First-principles data

Crystal  Symmetry  Method  Result
palladium platinum tin phosphide (Pd4PtSnP)  Pmma, no. 51  r2SCAN  theoretical density 11.68 g/cm^3; energy above the lowest-energy combination of other phases -7 meV atom⁻¹; cohesive energy per atom 4.64 eV per atom; DOS at the Fermi level 0.38 per eV per atom
strontium palladium oxide (Sr4PdO6)  R-3c, no. 167  r2SCAN  net magnetization 0.00 Bohr magnetons per atom